{"compound": "bare Ru(0001)", "system": "reaction CCTBA → Co2(CO)5(C6H10)* + CO* (CCTBA = dicobalt hexacarbonyl tert-butylacetylene), 1.01 nm² cell", "method": "rev-vdW-DF2//r2SCAN+rVV10", "remark": "r2SCAN+rVV10 missed its lab check on barriers; a lower path may exist; the adsorbed molecule has a nearly broken bond", "activation barrier (from the adsorbed state) [eV]": 0.41}
{"compound": "the gas-phase dissociative electron attachment e⁻ + TaF2 → TaF + F⁻", "method": "CCSD(T)//ωB97X-D3(BJ)", "remark": "not checked against measurements; a ground state's spin is unsure; spin-contaminated", "thermochemical threshold energy at 0 K [eV]": 3.11}
{"compound": "gas-phase reaction TiCl3(OSiH3) → TiCl3 + OSiH3", "method": "ωB97M-V//PBE0-D3(BJ)", "remark": "not checked against measurements; unsure, as CCSD(T) disagrees", "bond dissociation enthalpy at 298 K [kJ/mol]": 433.1, "Gibbs energy of reaction at 298 K and 1 bar [kJ/mol]": 383, "Gibbs energy of reaction at 500 K and 1 bar [kJ/mol]": 347, "Gibbs energy of reaction at 700 K and 1 bar [kJ/mol]": 311}
{"compound": "gas-phase reaction Hf(OMe)4(SMe2) → Hf(OMe)4 + Me2S", "method": "PBE0-D3(BJ)", "Hf-S distance to the leaving ligand in the reactant [Å]": 2.875, "total Wiberg-Mayer bond order to the leaving ligand": 0.27, "relaxed force constant of the bond that breaks [N/m]": 35, "Bader charge on the leaving ligand in the reactant [e]": 0.06, "electronic dissociation energy to unrelaxed fragments [kJ/mol]": 74}
{"compound": "a-In–Ga–Zn–O with cation ratio In:Ga:Zn = 2:3:1", "system": "Ga atom (neighbours O at 1.84, 1.86, 1.87, 1.88 and 2.14 Å; nearest metal Zn at 3.05 Å; 2.36 Å from the defect) at interstitial H (charge +1; as a hydroxyl; nearest metals Ga at 2.4 Å, In at 2.4 Å, Zn at 2.5 Å, Ga at 2.6 Å and Ga at 2.9 Å)", "method": "LAK on r2SCAN geometries", "remark": "such values missed their lab check; a learned potential made the glass", "quadrupole coupling C_Q of ⁷¹Ga [MHz]": -8.3, "field-gradient asymmetry η": 0.57}
{"compound": "the aqueous reaction Si(NH2)(NHSiH3)3 + H2O → NH3 + Si(OH)(NHSiH3)3", "system": "undissociated molecules at 1 mol/L in pure water, no explicit solvent", "method": "r2SCAN-D4/SMD//B3LYP-D4", "remark": "checked against only a few measurements", "Gibbs energy of reaction at 25 °C [kJ/mol]": -52.7}
{"compound": "vacuum-separated Hf₀.₅Zr₀.₅O₂ (010) slab containing 4 cation planes and constructed from the non-centrosymmetric orthorhombic structure (space group Pca2_1)", "system": "P ∥ c, alternating Hf/Zr planes, 2 H₂O(ads)/27 Å² on each face", "method": "PBEsol on r2SCAN+rVV10 geometries", "remark": "not checked against measurements; sensitive to the arrangement of H", "magnitude of the difference between its faces' vacuum levels [eV]": 0.00}
{"compound": "monoclinic Ca₅Pd₂", "space_group": "C2/c", "system": "r2SCAN-optimized geometry with lattice parameters b < c < a", "method": "HSE06 + Boltzmann transport with a constant relaxation time", "remark": "the same calculation in r2SCAN missed its lab check on Hall coefficients for a constant mean free path", "ordinary weak-field Hall coefficient at 295 K (negative if electron-like) (averaged over directions) [×10⁻¹⁰ m³/C]": -3.59}